DFT results

orthorhombic Ag2SO4 (Fddd), (001) surface, 12.3 Å film
functional: LAK
remark: doubtful: it includes the strain energy of another functional's geometry
surface energy: 0.56 J/m2

orthorhombic HfTi₂SiO₈ (C222)
functional: DFT (PBEsol)
lattice constant a: 5.295 Å
lattice constant b: 9.540 Å
lattice constant c: 5.323 Å
density: 5.314 g/cm³
mean distance to the nearest neighbour: 1.866 Å
mean distance from Si to its 6 nearest neighbours: 1.807 Å

InN (F-43m), (110) surface, 5.3 Å film
functional: DFT (PBEsol)
surface energy: 1.50 J/m2

orthorhombic HfSnO₄ (Cmmm), neutral Sn antisite on the Hf site (Sn_Hf), vs. pure elements, 24 atoms/cell
functional: revPBE
remark: doubtful: it includes the strain energy of another functional's geometry
formation energy: 5.47 eV